Simulation summary

| compound | space group | system | method | remark | surface energy [J/m²] |
|---|---|---|---|---|---|
| Fe13Rh3(110) surface | P4/mmm, No. 123 | - | r2SCAN | - | 2.43 |
| CaPrSi3(110) surface | P21/m, No. 11 | - | r2SCAN | - | 0.80 |
| Sc2Cu17(10-14) surface | R-3m, No. 166 | - | r2SCAN | - | 1.64 |
| Zn3GaAlO6(11-26) surface | R3m, No. 160 | - | r2SCAN | - | 1.35 |
| CdSnAsP(010) surface | Cc, No. 9 | - | r2SCAN | - | 0.62 |
| RaVSe3 | Cmc21 | (110) surface | r2SCAN | - | 0.29 |
| Bi2Te3(201) surface | Pnma, No. 62 | - | r²SCAN+rVV10 | perhaps lowered by a distortion | 0.26 |
| NdTaO4(010) surface | P2/c, No. 13 | - | r2SCAN | - | 0.82 |
| clinopyroxene MgGeO3 | C2/c | (22-1) surface | r2SCAN | - | 1.17 |
| Ac4N3 | R-3m | (0001) surface | r2SCAN | - | 0.57 |
| Co8Pt3(112) surface | C2/m, No. 12 | - | r2SCAN | - | 2.08 |
| YBe2B4O8(BO3) | Pna21, No. 33 | (100) face | r2SCAN | - | 1.21 |